First-principles data

Crystal  Symmetry  Case  Functional  Remark  Calculated VBM–CBM gap [eV]
TiTe  I41md  -  r2SCAN  -  0.00
monoclinic C4H7BrINS2  No. 9  -4.5% uniaxial strain along [100], other dimensions held  rVV10  -  2.18
triclinic C12H11Cl3CoN6  No. 2  -  HSE06+D3(BJ)  -  3.71
monoclinic SbS2  No. 12  started as C2/m  B1WC  -  1.77
rhombohedral H4PbNCl3  No. 146  -  TASK  -  4.15
KUCuS3  Cmcm  +0.5% uniaxial strain along [001]  HSE06  doubtful  2.17
nitronium nitrate (nitric anhydride)  -  -  DD-RSH-CAM  -  6.01
monoclinic La6GeTe3S2  No. 12  +1.2% uniaxial strain along [010]  HSE06  -  0.00
hexagonal Ga2CuAgO4  No. 187  -  B3PW91  -  2.06
tetragonal CdLa5S8  No. 82  -  PBEsol  -  0.00
tetragonal Rh5Co  No. 123  -3% uniaxial strain along [001]  r2SCAN  -  0.00
BTe3O3F15  P63/m  +1.5% biaxial strain in the (0001) plane  PBEsol+D3(BJ)  -  4.37